First-principles data

Calculations on a free-standing (001) slab of polar orthorhombic (Pca21) HfO2 with 4 cation layers (uncapped film with its in-plane lattice relaxed, polar direction c, areas of the unrelaxed cut, sides named by that cut's polarization) with PBEsol on r2SCAN+rVV10 geometries (remark: not checked against measurements; the film left that phase as it relaxed, and what it became depends on the search) yield an excess energy per surface area (mean of both faces, relative to the crystal) of 1.149 J/m², an energy relative to the bulk monoclinic (P21/c) phase of 529.7 meV per cation and a vacuum level at the polarization's positive face minus that at its negative face of 0.00 eV. Calculations on a free-standing ZrO2 slab (parent phase: non-polar orthorhombic Pbcn, orientation: (100), cation layers: 6) (Miller indices based on a 5.0 × 5.6 × 5.2 Å unit cell, relaxed in-plane lattice constants, areas taken before relaxation, unpassivated) with PBEsol on r2SCAN+rVV10 geometries (remark: not checked against measurements; the Pbcn crystal isn't quite a minimum; the film left that phase as it relaxed, and what it became depends on the search) yield an excess energy per surface area (mean of both faces, relative to the crystal) of 1.314 J/m², an energy relative to the bulk monoclinic (P21/c) phase of 557.5 meV per cation and a magnitude of the difference between its faces' vacuum levels of 0.27 eV. Calculations on a free-standing (111) slab of polar orthorhombic (Pca21) Hf0.5Zr0.5O2 with 2 cation layers (polar axis along c, alternating Hf and Zr planes, 4 H2O adsorbed per 45 Å² surface cell on each side) with HSE06 on r2SCAN+rVV10 geometries (remark: not checked against measurements; includes the effect of the field from its faces' net charge) yield an excess energy per surface area (mean of both faces, relative to the crystal and free H2O at 0 K) of -0.190 J/m² and an energy relative to the bulk monoclinic (P21/c) phase and free H2O at 0 K of -68.2 meV per cation.